DFT results

third intermediate in the aqueous cleavage of the Ge-O bond of Ge(OH)3-OGe(OH)3 (a cluster model of GeO2) by NH3, 3 further explicit waters, etchant at 1 mol/L, associative path; at this point: adduct
functional: B3LYP-D4/C-PCM
Ge-O bond distance (bond to the leaving group): 2.254 Å
d(Ge–N) of the new bond: 2.053 Å
bond angle between the newly attached and departing groups: 80 deg